* reaction [Pt(OH)₄(H₂O)₂](aq) ⇌ [Pt(OH)₅(H₂O)]⁻(aq) + H⁺(aq): ωB97M-V/SMD//B3LYP-D4 with no outer waters and a literature proton hydration energy (remark: this method missed its lab check; the method's mean absolute error on like measurements is 4.1 log units) pK_a at 25 °C 3.7, standard reaction free energy ΔG° at 25 °C 21.0 kJ/mol